Calculated properties

| Formula | Case | Method | Remark | Result |
|---|---|---|---|---|
| SiCl4 adsorbed on Si-terminated TaSi2(10-12) precovered with 7.9 Cl per nm² | 1.53 nm² cell | rev-vdW-DF2 | the surface itself rearranges; the layer rearranges into a lower form than its reference; may include a further rebuilding of the surface | longest Cl–Si bond in the adsorbed species 2.04 Å |
| SiHCl3 adsorbed on Si-terminated NbSi2(10-12) precovered with 7.8 CH3 per nm² | 1.53 nm² cell | rev-vdW-DF2 | the surface itself rearranges; may include a further rebuilding of the surface | longest Cl–Si bond in the adsorbed species 2.05 Å; r(Si–H) within the adsorbate 1.48 Å |